Computed values

crystal  case  theory  remark  result
bare TiN(100)  reaction RuCp2 → C10H9Ru* + H* (by C-H scission, on the surface's metal atoms; RuCp2 = bis(cyclopentadienyl)ruthenium) at a full inhibitor layer of bis(dimethylamino)dimethylsilane (bound by SiMe2(NMe2)2 → SiC4H12N* + C2H6N*; 1.1 per nm²), 1.78 nm² cell  rev-vdW-DF2//r2SCAN+rVV10  not checked against measurements; its electronic state is in doubt  ΔE‡ (from the adsorbed state) 1.95 eV
4H-SiC  pair made of Mg replacing Si and Mg replacing Si, 4H polytype, charge -1, C1 but nearly Cs symmetry, local vibrational mode: the 3rd highest of 3, mostly of atoms other than the defect's Mg, in a phonon gap  r2SCAN meta-GGA  the ground state's spin is unsure  kinetic energy fraction of the mode localized on a C neighbor at 2.13 Å from the defect Mg 0.61; normalized kinetic energy distribution (KED) weight of the Si atom contributing most to the mode out of 3 nearby 0.07; normalized kinetic energy distribution (KED) weight of the Si atom contributing 2nd most to the mode out of 3 nearby 0.07; mode kinetic energy fraction on the 3rd-largest contributor of 3 nearby Si atoms 0.06; KE(defect Mg)/KE(mode) 0.04
CH$_{3}$C(O)CHC(CH$_{2}$)O on Si-terminated CoSi$_{2}$(111)  -  rev-vdW-DF2  -  d$_{min}$(C–Si), adsorbate C to surface Si 2.00 Å; d$_{min}$(O–Si), adsorbate O to surface Si 1.78 Å; d$_{min}$(O–Co), adsorbate O to surface Co 2.08 Å; maximum C-C bond length within the adsorbate 1.49 Å; longest carbon-oxygen bond length in the adsorbate 1.34 Å
Si$_{0.5}$Ge$_{0.5}$(100)-(2×1) with one H on each dimer atom, after exchanging 6.5 H per nm² for Cl  removal of one surface atom as SiCl(g), surface unit cell of 1.23 nm²  rev-vdW-DF2//r2SCAN+rVV10  not checked against measurements; an upper bound; one random arrangement of the alloy  ΔE$_{rem}$ (minimum over sites found, any ligands supplied by the surface) 4.82 eV
aqueous cleavage of the Ge-S bond of Ge(OH)3-SGeH3 (a cluster model of sulfur-passivated germanium) by HF2⁻  3 extra explicit H2O, [etchant] = 1 M, associative pathway  ωB97M-V/SMD//B3LYP-D4  this method missed its lab check  electronic energy ΔE of the prereaction complex referenced to the free reactants -62.9 kJ mol⁻¹; ΔE‡_el (separated reactants → TS1, Ge-F bond formation) -26.4 kJ mol⁻¹; E$_{elec}$ rel. to isolated reactants (INT, adduct) -49.4 kJ mol⁻¹; electronic energy of the second transition state (Ge–S bond breaking) with respect to the isolated reactants -3.3 kJ mol⁻¹; ΔE$_{el}$(separated reactants → product complex) -62.5 kJ mol⁻¹
α-cristobalite SiO$_{2}$ (101) with a trimethylsiloxy grafting density of 2.4 nm⁻² and a surface OH density of 2.4 nm⁻²  O atom (in a molecule with no bond to the surface; bonded to C; accepting an H bond from O) of intact adsorbed HCOOH, surface concentration Γ = 0.61 nm⁻²  r2SCAN on r2SCAN+rVV10 geometries  one of several forms of this termination; at best metastable, as a reacted form is lower  O Bader charge (ground state) -1.22 e; final-state partial charge on O from Bader analysis, including the charge of the core hole -0.68 e; ΔN$_{Bader}$ of the adsorbate (core-hole state minus ground state, overestimates charge transfer) 0.11
additional lead atom in the amorphous Si$_{3}$N$_{4}$ matrix  for q = 0, averaged over cells with only the lowest-energy site of each counted  r2SCAN meta-GGA  not checked against measurements; a learned potential made the glass; the guest binds to a flaw of the glass in some cells  dissolution energy relative to bulk Pb 1.67 eV; solution energy relative to an isolated Pb atom -1.14 eV
single Ru adatom at a B step (with a triangular microfacet) of Ru(0001), with Si in every third edge site  -  transition-state theory on RPBE with PBEsol's prefactor  the same calculation in r2SCAN+rVV10 missed its lab check on barriers; functionals disagree on its spin; the added element's arrangement is assumed  hop frequency per pathway for crossing the descending step at 25 °C 15 s⁻¹; hop frequency per pathway for crossing the descending step at 100 °C 2600 s⁻¹; hop frequency per pathway for crossing the descending step at 250 °C 940000 s⁻¹; hop frequency per pathway for crossing the descending step at 400 °C 2.4e+07 s⁻¹